Formula, Space group, Functional, Theoretical excess of the least direct gap over the band gap by DD-RSH-CAM [eV]
germanium monosulfide, Cmc21, DD-RSH-CAM with spin-orbit coupling, 0.58
Zn2AuAlSe4, I-42m, DD-RSH-CAM with spin-orbit coupling, 0.00